Calculated properties

| Compound | Space group | Case | Theory | Remark | Result |
|---|---|---|---|---|---|
| 4H-SiC | - | B–F defect pair (B_C–F_C) | DFT-HSE06 | shallow levels aren't counted | highest stable charge state q_max 2 e; lowest stable net charge 0 e |
| wurtzite GaN | - | Mn–Sc defect pair (Mn_Ga–Sc_Ga) | DFT-HSE06 | shallow levels aren't counted | highest stable charge state q_max 2 e; lowest stable net charge -1 e |
| HfO₂ | Pca2₁, #29 | Al–Al defect pair (Al_Hf–Al_Hf) | DFT-HSE06 | the host may rearrange around Al_Hf–Al_Hf(0); shallow levels aren't counted | highest stable charge state q_max 0 e |